DFT results

low-density a-InGaZnO4 model with ρ = 5.24 g·cm⁻³, O atom (bonded to 1 In, 1 Ga and 1 Zn; 2.99 Å from the defect) at an O vacancy (charge +2; the missing O was bonded to 2 In, 1 Ga and 1 Zn; nearest metals Zn at 1.9 Å, Ga at 2.0 Å, In at 2.3 Å, In at 3.1 Å and In at 3.6 Å); LAK on r2SCAN geometries (remark: such values missed their lab check; a learned potential made the glass; includes a lasting rearrangement of the glass); ¹⁷O NMR quadrupolar coupling parameter C_Q 4.88 MHz